First-principles data

Compound  Space group  Case  Functional  Remark  Result
beta-Ga2O3  C2/m  Zn_Ga center, charge 0, spin 1/2, on the Ga site with 4 O at a mean 1.84 Å, about Cs symmetry, nucleus: Ga with 6 O at 1.88 to 2.10 Å, 4.35 Å from the atom with the most spin, mean of 2 alike  PBEsol on HSE06 geometries  the sign means little, as η is near 1  quadrupole coupling eQVzz/h of ⁶⁹Ga 15.4 MHz
α-GaN  -  Si_Ga–V_Ga complex, charge +1, spin 3/2, about C1 symmetry, nucleus: Ga with 4 N at 1.92 to 1.98 Å, 5.16 Å from the atom with the most spin  r2SCAN on HSE06 geometries  a state with opposed spins is lower; the ground state is unsure  quadrupole coupling eQVzz/h of ⁶⁹Ga -11.3 MHz; net spin on the atom (in its Voronoi cell) -0.007 electrons
InGaZnO4  P2/m  interstitial H next to interstitial O, Ga and Zn ordered in rows, charge 0, spin 1/2, about C1 symmetry, nucleus: Ga with 5 O at 1.84 to 2.17 Å, 3.58 Å from the atom with the most spin  r2SCAN on HSE06 geometries  this charge is never the stable one  quadrupole coupling eQVzz/h of ⁶⁹Ga 12.1 MHz; net spin on the atom (in its Voronoi cell) 0.001 electrons
α-quartz SiO2  P3_221  Ga_Si–N_O complex, charge -1, spin 1/2, about C1 symmetry, nucleus: Ga with 3 O at 1.81 Å and 1 N at 1.87 Å, part of the defect, 1.87 Å from the atom with the most spin  HSE06  -  quadrupole coupling eQVzz/h of ⁶⁹Ga -14.5 MHz; field-gradient asymmetry η 0.51; net spin on the atom (in its Voronoi cell) 0.003 electrons; net s spin on the atom (in its PAW sphere) -0.007 electrons; net p spin on the atom (in its PAW sphere) -0.008 electrons; net d spin on the atom (in its PAW sphere) 0.010 electrons
4H-SiC  -  Ga_Si center, 4H polytype, charge 0, spin 1/2, on the hexagonal site of Si, about C1 symmetry, nucleus: Ga with 4 C at 1.98 to 2.06 Å, part of the defect, 2.06 Å from the atom with the most spin  DD-PBE0 on HSE06 geometries  -  quadrupole coupling eQVzz/h of ⁶⁹Ga 26.0 MHz; net spin on the atom (in its Voronoi cell) 0.025 electrons